[r2SCAN] Co1 Nb2 Rh1(110) slab (P4/mmm, #123), 7.9 Å film: workfunction = 4.2 eV
[r2SCAN] Co1 Mg1 Rh1 Si1(110) slab (F-43m, #216), 4.1 Å film: average distance from each atom to its closest neighbor = 2.417 angstrom, vertical distance between the film's topmost and bottommost nuclei = 3.071 angstrom, minimum atomic pair distance r_min = 2.320 angstrom